Calculated properties

In at the Σ13 symmetric tilt grain boundary of bcc Mo with boundary plane (510) and tilt axis [001], Mo substitutional site, 1.3 Å off the boundary plane, 1 solute/0.76 nm² by DFT (r2SCAN) (remark: this method missed its lab check) => segregation energy from substitutional solution in bulk molybdenum (negative when the solute is bound) -0.29 eV